Calculated properties

According to DFT (r2SCAN), diffusion of interstitial Al in Ti5Si3 (P6_3/mcm) has a μ(Al) in the lowest-energy state of 0.0 μB, a relaxation volume Ω_rel of the lowest-energy state of 16.6 Å^3, a closest Al-Ti contact in the lowest-energy structure of 2.65 Å and a closest Al-Si contact in the lowest-energy structure of 2.92 Å.